Calculated properties

According to DFT-r2SCAN, tetragonal RbHg2AsBr2 (P-4m2) has a mass per unit volume of 5.86 g/cm^3, a decomposition energy ΔEd (compound minus competing phases) of 63 meV/atom and a cohesive energy Ec of 1.99 eV atom⁻¹.